Compound	Symmetry	System	Method	Result
ZnAlON	Pca2$_1$	at 300 K	r2SCAN meta-GGA	lattice thermal conductivity along the a axis 28 W/(m·K); κ$_{lat}$ (b axis) 24 W/(m·K); LTC along the c-axis 33 W/(m·K)
Be2GeSiN4	I-4	at 300 K	r2SCAN meta-GGA	lattice thermal conductivity (k$_L$) 94 W/(m·K); κ$_{lat}$ without phonon-isotope scattering 110 W/(m·K); lattice thermal conductivity including grain-boundary scattering (100 nm grains) 31 W/(m·K); lattice heat diffusivity 37 mm²/s; volumetric heat capacity at constant volume 2.57 MJ/(m³ K); heat-capacity-weighted anharmonic linewidth-to-frequency ratio in percent 0.19
Hg$_3$BeTe$_4$	P-43m	at 300 K	r2SCAN+rVV10	lattice thermal conductivity (k$_L$) 0.74 W/(m·K); κ$_{lat}$ without phonon-isotope scattering 0.75 W/(m·K); lattice thermal conductivity including grain-boundary scattering (100 nm grains) 0.54 W/(m·K); lattice heat diffusivity 0.59 mm²/s; volumetric heat capacity at constant volume 1.26 MJ/(m³ K); heat-capacity-weighted anharmonic linewidth-to-frequency ratio in percent 6.8
MgCrV(PO$_4$)$_2$F$_2$	P-1	at 300 K	r2SCAN+U	lattice thermal conductivity (k$_L$) 7.9 W/(m·K); κ$_{lat}$ without phonon-isotope scattering 7.9 W/(m·K); lattice thermal conductivity including grain-boundary scattering (100 nm grains) 6.1 W/(m·K); lattice heat diffusivity 3.3 mm²/s; volumetric heat capacity at constant volume 2.39 MJ/(m³ K); heat-capacity-weighted anharmonic linewidth-to-frequency ratio in percent 1.6
ordered In$_{0.5}$Al$_{0.5}$N	Pna2$_1$	at 600 K	r2SCAN meta-GGA	lattice thermal conductivity (k$_L$) 20 W/(m·K); κ$_{lat}$ without phonon-isotope scattering 20 W/(m·K); lattice thermal conductivity including grain-boundary scattering (100 nm grains) 7.7 W/(m·K); lattice heat diffusivity 6.8 mm²/s; volumetric heat capacity at constant volume 2.93 MJ/(m³ K); heat-capacity-weighted anharmonic linewidth-to-frequency ratio in percent 0.98
NaGe3P3	Pmc21	at 300 K	r2SCAN meta-GGA	lattice thermal conductivity along the a axis 10 W/(m·K); κ$_{lat}$ (b axis) 0.81 W/(m·K); LTC along the c-axis 2.0 W/(m·K)
CoMnTeO$_6$	P4$_2$nm	at 300 K	r2SCAN+U	lattice thermal conductivity along the a axis 22 W/(m·K); κ$_{lat}$ (b axis) 22 W/(m·K); LTC along the c-axis 26 W/(m·K)
KBaB5O9	P21/c	at 300 K	r2SCAN meta-GGA	lattice thermal conductivity along the a axis 2.2 W/(m·K); κ$_{lat}$ (b axis) 1.6 W/(m·K); LTC along the c-axis 0.85 W/(m·K)